First-principles data

| Crystal | Symmetry | Case | Method | E(ε) − E(0) [meV atom⁻¹] | Uniaxial stress (tension positive) [GPa] |
|---|---|---|---|---|---|
| TiNbAlC | P-3m1 | +2.4% uniaxial strain along [1-100], other dimensions held | PET-OMat-S (machine-learned potential) | 7.129 | 6.460 |